Calculated properties

Formula, Case, Method, Length of the new Zr-O bond in the product [Å]
"hydroxylated monoclinic HfO2(001), with 7.6 bridging OH per nm²", "reaction O-Zr(NMe2)3* + H2O → O-Zr(NMe2)2(OH)* + HNMe2 (co-reactant's ligand exchange; following O-H* + Zr(NMe2)4 → O-Zr(NMe2)3* + HNMe2; the grafted Zr is bonded to two O and one OH of the surface), 1.06 nm² cell", r²SCAN+rVV10, 1.96